Computed values

rhombohedral Al3MoY2 (R-3m) by DFT (PBEsol) => volume 20 Å³ per atom
TaNb2Ru2N5 (P3m1) by DFT (r2SCAN) => computed band gap 0.0 eV
tetragonal Al2Mo (P4/mmm) by r2SCAN+SOC => density of states within about 0.2 eV of the Fermi level 0.454 states/eV per atom, mean Fermi velocity 4.392 10⁵ m/s
tetragonal Ge2MoNi2Pd (P4mm) by SevenNet-l3i5 (machine-learned potential) => shear modulus (Hill average) 35.07 GPa, Young's modulus (Hill average) 98.58 GPa, elastic constant C11 198.1 GPa, elastic constant C12 176.6 GPa, elastic constant C13 139.8 GPa, elastic constant C33 260.9 GPa
tetragonal IrO4Ta (I41md) by DFT-LDA => volume 11 Å³ per atom
monoclinic Cl2FOP (P21/c), pressurized to 6 GPa by r2SCAN+D3(BJ) => computed smallest direct gap 6.127 eV
hexagonal GaRuZr (P-62m) by WC => volume 16 Å³ per atom
Ga3Al2P2Sb3 (R3m), +1% biaxial strain in the (0001) plane by DFT (r2SCAN) (remark: without LO-TO splitting) => top optical phonon 382 cm⁻¹
hexagonal Al2CuNi (P-6m2) by MACE-MPA-0 (machine-learned potential) (remark: without LO-TO splitting) => top optical phonon 314 cm⁻¹
orthorhombic AuLaMgZn (Imm2) by DFT (PBEsol) => volume 22 Å³ per atom
tetragonal ordered NaBeAs0.25P0.75 (I4mm), pressurized to 6 GPa by hybrid DFT (HSE06) => computed smallest direct gap 2.258 eV
rhombohedral Cl3H4NPb (R3), +3.38% shear deformation between [1-100] and [0001] by DFT (r2SCAN) => static permittivity 17
hexagonal C2InPTi4 (P-6m2) by DFT (r2SCAN) => density of states within about 0.2 eV of the Fermi level 0.474 states/eV per atom
orthorhombic BrF4I3Rb4 (Amm2) by PET-MAD-S 1.6 (machine-learned potential) => shear modulus (Hill average) 7.49 GPa, Young's modulus (Hill average) 20.08 GPa, highest zone-centre vibration of the computed cell 283.8 cm⁻¹, energy of mixing from RbBrF and RbIF in the I4/mmm structure -6.649 meV/atom, Poisson's ratio (Hill average) 0.340, longitudinal speed of sound in a polycrystal 2.735 km/s
trigonal AsO6SbSn (P312) by hybrid DFT (HSE06) => elastic constant C13 61.62 GPa, elastic constant C33 126.1 GPa, elastic constant C44 34.22 GPa, Poisson's ratio (Hill average) 0.315, longitudinal speed of sound in a polycrystal 5.670 km/s, transverse speed of sound in a polycrystal 2.949 km/s
trigonal Ba3Bi2FeO9 (P-3m1), pressurized to 3 GPa by OFR2 => net moment 0.3 μB per atom
Ti3Mo3Au2 (R32) by PET-MAD-S 1.6 (machine-learned potential) => elastic constant C44 78.10 GPa, Poisson's ratio (Hill average) 0.313, longitudinal speed of sound in a polycrystal 5.086 km/s, transverse speed of sound in a polycrystal 2.655 km/s, elastic Debye temperature 351.8 K
cubic ordered Mg0.25Zn0.75S (P-43m) by DFT (PBEsol) => mean electronic relative permittivity 5.528, long-wavelength refractive index (mean over directions) 2.351, birefringence (extraordinary less ordinary index) 0.000
LaAuGa2 (R-3m), -3% biaxial strain in the (0001) plane by hybrid DFT (HSE06) => computed band gap 0.0 eV
orthorhombic Bi2O5Si (Cmc21), (100) in-plane biaxial strain of -1.5%, no out-of-plane cell relaxation by DFT (PBEsol) (remark: without LO-TO splitting) => top optical phonon 1017 cm⁻¹
orthorhombic AuCd5Pd2 (Cmmm) by WC => density of states within about 0.4 eV of the Fermi level 0.336 states/eV per atom
monoclinic CoPS4 (C2/m) by r2SCAN+rVV10 => computed band gap 1.1 eV
B5Bi2As2Sb (R3m), -1% biaxial strain in the (0001) plane by r2SCAN+SOC => volume 17 Å³ per atom
trigonal As2Mg2Zn (P3m1) by hybrid DFT (HSE06) (remark: doubtful: it includes the strain energy of another functional's geometry) => energy of formation -0.6 eV per atom